DFT results

CaK<sub>2</sub>Se<sub>2</sub> [P-3m1], -0.8% biaxial strain parallel to (10-10) / PBEsol (remark: doubtful) / hole mass (harmonic mean over directions) 2.312 m_e
TlYbO2 [R-3m] / PBEsol (remark: doubtful) / hole mass (harmonic mean over directions) 0.535 m_e
Al<sub>7</sub>N<sub>2</sub>P<sub>5</sub> [I-4m2], constrained to the Ga<sub>7</sub>N<sub>2</sub>P<sub>5</sub> lattice / LAK / hole mass (harmonic mean over directions) 0.427 m_e
Mg<sub>2</sub>CdZn<sub>2</sub>O<sub>5</sub> [I-4m2] / r2SCAN / hole mass (harmonic mean over directions) 1.062 m_e
CrFCl<sub>2</sub> [Immm], +2% biaxial strain parallel to (001) / vdW-DF-C09 (remark: doubtful) / hole mass (harmonic mean over directions) 2.596 m_e
BaHfSb2O8 [C2/m], +1.5% biaxial strain in the (001) plane, other dimensions held / HSE06 (remark: doubtful) / hole mass (harmonic mean over directions) 4.261 m_e
Ge<sub>2</sub>Sn<sub>4</sub>Se<sub>5</sub>Te [P3m1] / r2SCAN (remark: doubtful) / hole mass (harmonic mean over directions) 0.186 m_e
CaZnO<sub>2</sub> [Pmmn], +1.2% biaxial strain parallel to (001) / vdW-DF2 (remark: doubtful) / hole mass (harmonic mean over directions) 0.887 m_e
chalcopyrite CdSnP<sub>2</sub> [I-42d], under +5.4% shear between [110] and [001] / rSCAN / hole mass (harmonic mean over directions) 0.158 m_e
KMgBiI<sub>6</sub> [P312], under biaxial strain of +1.5% in the (0001) plane, other dimensions fixed / r2SCAN (remark: doubtful) / hole mass (harmonic mean over directions) 2.372 m_e
C6H12N3OP [R3m] / r2SCAN+D3(BJ) / hole mass (harmonic mean over directions) 1.960 m_e
N [C2/c], under 6 GPa / GLLB-SC / hole mass (harmonic mean over directions) 4.066 m_e
HfMo<sub>2</sub>O<sub>8</sub> [P-3m1] / PBEsol / hole mass (harmonic mean over directions) 4.308 m_e
In<sub>3</sub>Ga<sub>4</sub>P<sub>6</sub>As [Cm], -2.25% biaxial strain parallel to (100) / r2SCAN / hole mass (harmonic mean over directions) 0.208 m_e / energy relative to the unstrained cell 11.82 meV/atom / mean in-plane stress, positive in tension -3.713 GPa
C<sub>6</sub>H<sub>14</sub>N<sub>2</sub> [P2<sub>1</sub>/c] / r2SCAN+D3(BJ) / hole mass (harmonic mean over directions) 2.186 m_e
LaMoN<sub>3</sub> [P2<sub>1</sub>/m], +1% biaxial strain parallel to (001) / r2SCAN (remark: doubtful) / hole mass (harmonic mean over directions) 1.083 m_e